First-principles data

α-aluminum oxide, fluorine dopant on an oxygen site complexed with the aluminum vacancy (F(O)–V(Al)), charge 0, spin 1, about C1 symmetry, nucleus: Al with 6 O at 1.82 to 1.98 Å, 1.93 Å from the atom with the most spin; HSE06 hybrid DFT; quadrupole coupling constant C_Q(²⁷Al): 3.18 MHz; quadrupolar asymmetry parameter η_Q: 0.70; spin-up minus spin-down electron count in the atom's Voronoi cell: -0.006 electrons; integrated s spin density inside the atomic PAW sphere: -0.003 electrons; p-orbital spin population in the atom's PAW sphere: -0.004 electrons; integrated d spin density inside the atomic PAW sphere: -0.001 electrons
wurtzite AlN (P63mc), vacancy of Al next to a vacancy of N, charge +3, spin 3/2, about Cs symmetry, nucleus: Al with 4 N at 1.87 to 1.89 Å, 1.89 Å from the atom with the most spin, mean of 2 alike, the higher in isotropic coupling's size of 2 such; PBEsol on HSE06 geometries (remark: a state with opposed spins is lower; the ground state is unsure); quadrupole coupling constant C_Q(²⁷Al): 3.89 MHz; spin-up minus spin-down electron count in the atom's Voronoi cell: 0.002 electrons